protolytic elimination of H2 from GeH4 + PH3 to form GeH3PH2 in the gas phase / ωB97M-V//ωB97X-D3(BJ) / reaction enthalpy at 298 K: -5.0 kJ/mol / Gibbs energy of reaction at 100 °C and 1 bar: -3.5 kJ/mol / Gibbs energy of reaction at 200 °C and 1 bar: -3.7 kJ/mol / Gibbs energy of reaction at 300 °C and 1 bar: -4.3 kJ/mol / Gibbs energy of reaction at 400 °C and 1 bar: -5.2 kJ/mol